Calculated properties

BaLaPb [I4/mmm, #139] | DFT (r2SCAN) | incompressibility 29 GPa
Ag₂AsSe₃ (001) [P-1, #2] | DFT (r2SCAN) | surface energy 0.17 J/m2